With TASK, we obtain for AgNCO (R-3) (external pressure of 4 GPa) a calculated minimum direct band gap of 3.894 eV.
With HSE06 hybrid DFT, we obtain for YCuOS (P4/nmm) (on the lattice of YCuOSe) a calculated minimum direct band gap of 2.511 eV.
Calculations on SnSb2Te4 (R-3m) (biaxial ε_∥ = -2.4%, (0001) plane) with HISS yield a calculated minimum direct band gap of 0.673 eV.
With HSE06 hybrid DFT, we obtain for CaGaH5 (P21) a calculated minimum direct band gap of 4.114 eV.
With mBEEF, we obtain for SrPb3S4 (R-3m) (+0.5% uniaxial strain parallel to [1-100]) a calculated minimum direct band gap of 1.439 eV.
Calculations on MgCdSe2 (R3m) with r2SCAN meta-GGA yield a calculated minimum direct band gap of 1.853 eV.
Calculations on Ge2C3 (C2/m) (in the unit cell of Si2C3) with r2SCAN meta-GGA yield a calculated minimum direct band gap of 0.842 eV.
With HSE06 hybrid DFT, we obtain for Rb2AcBiS4 (P2/m) (external pressure of 6 GPa) a calculated minimum direct band gap of 2.966 eV.
Calculations on PbCO2Cl (C2/m) (+2% biaxial strain in the (010) plane) with vdW-DF3-opt2 yield a calculated minimum direct band gap of 3.094 eV.
With HSE06 hybrid DFT, we obtain for Ge2SeTe (R-3m) a calculated minimum direct band gap of 0.537 eV.
With r2SCANh+SOC, we obtain for LaCu5F8 (I-4m2) a calculated minimum direct band gap of 2.232 eV.
With HSE06 hybrid DFT, we obtain for ZB InP (applied [110]–[001] shear of +1.2%) a calculated minimum direct band gap of 1.351 eV. As measured, unstrained InP (zincblende, F-43m) has a band gap of 1.34 eV (300 K, direct).
With GW (G₀W₀@HSE06), we obtain for GaAl2P2As (P3m1) a calculated minimum direct band gap of 2.904 eV.
Calculations on Rb2LiAlF6 (P-3m1) (-2% biaxial strain in the (11-20) plane) with HSE06 hybrid DFT yield a calculated minimum direct band gap of 9.319 eV, a strain energy of 2.623 meV/atom and an average of the two in-plane principal stresses (tension taken as positive) of -1.442 GPa.
With BEEF-vdW, we obtain for NbCoSi (F-43m) (+1.5% uniaxial strain parallel to [111]) a calculated minimum direct band gap of 1.107 eV.
Calculations on Al3PAs2 (P63mc) (uniaxial [1-100] strain of -3%, laterally clamped) with HSE06 hybrid DFT yield a calculated minimum direct band gap of 2.750 eV.